compound	space group	system	method	result
tetragonal AgCuIn$_{4}$	No. 97	uniaxial ε_[001] = +3%, ε$_{⊥}$ = 0	PBEsol	density of states within about 0.2 eV of the Fermi energy 0.402 states/eV per atom; uniaxial stress (tension positive) 1.999 GPa
trigonal Cu$_{2}$Pt	No. 164	under biaxial strain of +1.5% in the (0001) plane, other dimensions fixed	PBE	density of states within about 0.2 eV of the Fermi energy 0.388 states/eV per atom; ⟨v$_{F}$⟩ 7.827 10⁵ m/s; E(ε) − E(0) 7.374 meV/atom; average in-plane stress (tensile positive) 5.800 GPa